The initial uptake of TiBr4 with no inhibitor on bare copper(111) versus amorphous SiO₂, OH coverage 4.1 nm⁻² (precursor partial pressure 10 Pa) was studied in transition-state theory on rev-vdW-DF2//r2SCAN+rVV10 (no better than guessing on published processes) (remark: this method missed its lab check on sticking probabilities; first steps on ideal surfaces, not a film's selectivity; one patch of a glass that a learned potential made; the limits are for a further step that takes 1 s or no time; the reference surface relaxed to a lower form; the slab has a lower form; this approach missed its lab check on selectivity; uptake on Cu(111) is rough; uptake on SiO2 is rough), where its lower limit of log10 of the uptake rate on Cu(111) over that on SiO2 (250 °C) equals -0.4, its lower limit of log10 of the uptake rate on Cu(111) over that on SiO2 (400 °C) equals -2.9, its lower limit of log10 of the uptake rate on Cu(111) over that on SiO2 (550 °C) equals -4.4, its upper limit of log10 of the uptake rate on Cu(111) over that on SiO2 (250 °C) equals 4.0, its upper limit of log10 of the uptake rate on Cu(111) over that on SiO2 (400 °C) equals 4.2 and its upper limit of log10 of the uptake rate on Cu(111) over that on SiO2 (550 °C) equals 4.2.